DFT results

According to r²SCAN, Zr2Pd2Ga3 (C2/m) has a bulk resistivity times mean free path along the axis where the product is largest of 28.0 ×10⁻¹⁶ Ω m². At the r²SCAN level, Rh4PtZn2Ga (P4/mmm) shows an average Bader volume of Rh of 15.5 Å3, an average Bader volume of Pt of 17.0 Å3, an average Bader volume of Zn of 10.4 Å3 and an average Bader volume of Ga of 10.6 Å3. According to r²SCAN, La3GdHf4O14 (R-3m) has a Gd-site μ_spin magnitude (incl. SOC) of 6.82 μB and a net spin moment μS from a spin-orbit calculation of 6.97 μB per formula unit. According to r²SCAN, SrMg2Al2 (I4/mmm) has an ε1 at 633 nm of -9.3 and an imaginary relative permittivity (2nk) at 633 nm of 19. At the r²SCAN level, Sc₇CCl₁₂ (R3, rhombohedral) shows a formation energy per atom of -2.16 eV per atom. At the r²SCAN level, Zr₂CoRh (Pmc2₁, orthorhombic) shows a calculated band gap Eg of 0.00 eV. At the r²SCAN+U level, MnFe₇(PO₄)₈ (Pm, monoclinic) shows a me* of 14.00 m₀. At the r²SCAN level, LuTa₃O₉ (P2₁/m, monoclinic) shows an average Bader volume of Lu of 11.8 Å3, an average Bader volume of Ta of 9.1 Å3 and an average Bader volume of O of 13.2 Å3. At the r²SCAN level, TaNbSe₃ (P2₁/m, monoclinic) shows a magnitude of CQ(Nb) of 24.9 MHz and a Nb NQR frequency ν_NQR (highest line) of 4.08 MHz. According to r²SCAN shifted to the HSE06 gap, beta-quartz-type aluminium orthophosphate has an optical absorption edge at 1 μm⁻¹ (direct transitions only) of 9.18 eV, a calculated blueshift of the absorption onset from the bandgap of 1.75 eV, an optical absorption edge at 10 μm⁻¹ (direct transitions only) of 9.58 eV, a linear absorption coefficient (direct transitions, 589 nm) of 0.00 per μm and an ideal solar conversion efficiency of a 0.5 micron thick PV cell without phonon-assisted absorption of 0.0 %. According to r²SCAN with spin–orbit coupling, BaSrO₂ (P4/mmm, tetragonal) has a split-off energy Δso of 0.31 eV, a valence-band spin-splitting energy of 0.00 meV, a linear-in-k valence-band spin-splitting parameter of 0.00 eV Å, a conduction-band spin splitting of 0.00 meV and a conduction-band spin-splitting constant α of 0.00 eV Å. According to r²SCAN, Cs₃Rb₃Zn₂O₅ (Cm, monoclinic) has an avg. Bader charge (Cs) of 0.78 e, an avg. Bader charge (Rb) of 0.80 e, an avg. Bader charge (Zn) of 1.06 e and an avg. Bader charge (O) of -1.37 e.